Computed values

Within r2SCAN+rVV10, CsRbMgCdSb2 (space group Pmm2) (superlattice with 1/1 periodicity) is found to have an electron effective mass m* of 0.18 m0.

Within GGA-PBEsol, RuBC (space group P21/m) (superlattice with 2/2 periodicity) is found to have a calculated band-gap energy of 0.00 eV.

Within DFT-LDA, MgAs2 (space group I4122) is found to have a Voigt–Reuss–Hill shear modulus of 16.98 GPa, an E_Hill of 45.08 GPa, a C11 of 48.39 GPa, a C12 of 40.27 GPa, a C13 of 33.37 GPa and a C33 of 89.91 GPa.

Within DFT-LDA, MnSeS (space group P3m1) (superlattice with 1/1 periodicity) is found to have an average DOS within approximately ±0.4 eV of the Fermi level of 0.636 states/eV per atom, a spin polarisation in the vicinity of the Fermi level of -20.35 % and a largest atomic spin magnetic moment of 2.168 μB.

PbSiGe6C2 (space group Pmm2) (2 + 2 superlattice) was studied in r²SCAN (remark: doubtful), where its average DOS within approximately ±0.4 eV of the Fermi level equals 0.197 states/eV per atom.

Al2SeSBr2 (space group Pm) was studied in GW (G₀W₀@HSE06), where its calculated band-gap energy equals 4.70 eV.

Within r²SCAN, Hf4Co2NiPt (space group Pm) (superlattice with 1/1 periodicity) is found to have an average DOS within approximately ±0.4 eV of the Fermi level of 0.699 states/eV per atom.

Within r²SCAN, InBiV2O8 (space group P2/c) (2 + 2 superlattice) is found to have a formation energy per atom of -2.20 eV atom⁻¹.

Nb3Ta2Mo2 (space group R-3m) was studied in r²SCAN, where its V/N equals 17.2 A^3/atom.

Within SevenNet-l3i5 (machine-learned potential), MoNi3 (space group Pm-3m) is found to have a formation energy per atom of -0.02 eV atom⁻¹.

Within r2SCAN+SOC, CaIrPtSiGe (space group P21/m) (2 + 2 superlattice) (remark: doubtful: it includes the strain energy of another functional's geometry) is found to have a formation energy per atom of -0.90 eV atom⁻¹.

Hf2TaWSi2 (space group P21/m) (superlattice with 4/4 periodicity) was studied in GGA-PBEsol, where its V/N equals 16.8 A^3/atom.